First-principles data

We ran r2SCAN meta-GGA on an O vacancy with 2 N in place of 2 O beside it near the interface of amorphous SiO2 on amorphous InGaZnO4 (0.3 Å into the amorphous SiO2 from interface 1) (remark: one site in one model; shallow levels aren't counted; involves a charge at which two N have bonded as N2 or its anion; the defect moves or rebonds away from this site; includes a wider rearrangement of the stack) and found that its stable charge state at the VBM of amorphous InGaZnO4 is 4 e and its most stable charge state when EF lies at the CBM of a-InGaZnO4 is 0.00 e.